DFT results

rev-vdW-DF2 run on Sn3RhIr2Mg3 in No. 189, point defect Rh_i^{0}, supercell size: 27 atoms finished: electronic DOS in a window of about ±0.4 eV centered on the Fermi energy = 0.465 states/eV per atom
DFT-PBEsol run on MnLaF5 in No. 15, point defect V_F^{0} (next to 1 Mn), supercell size: 28 atoms (remark: not the ground state) finished: total spin moment ms of the cell = 19 μ_B, largest local magnetic moment (spin contribution) = 4.291 μ_B
v2-sregTM run on Ga2NP(110) in No. 26, slab thickness = 15.2 Å finished: VBM depth below vacuum = 5.3 eV
vdW-DF3-opt2 run on Zr8N3O2 in C2/m, (110) surface, 16.5 Å film finished: workfunction = 3.4 eV